formula, space group, method, remark, lowest zone-center optical phonon frequency (negative if imaginary) [1/cm]
F6 Sn1 Sr1, "R-3, #148", PET-MAD-S 1.6 (machine-learned potential), doubtful: it relaxed to a cell whose proportions differ from the given one's by over 8%, 77.71
CoRu7, Fm-3m, SevenNet-0 (machine-learned potential), -, -98.42
In1 Mg1 P1 Sn1, "P4mm, #99", SevenNet-l3i5 (machine-learned potential), -, 36.90
Ca1 Ge2 Mg1 P4, "I-4, #82", PET-MAD-S 1.6+D3(BJ) (machine-learned potential), -, 95.03
In1 La2 Pd4 Pt2, "C2/m, #12", PET-OMat-S (machine-learned potential), -, 29.22
Ge1 Li2 Mg1 Te4, "I-4, #82", WC, -, 29.80
Ag1 Ni1 Y1, "Pmma, #51", MACE-MPA-0 (machine-learned potential), -, 34.86
As2 Co6 La1, "P4/mmm, #123", PET-OMat-S (machine-learned potential), -, 91.53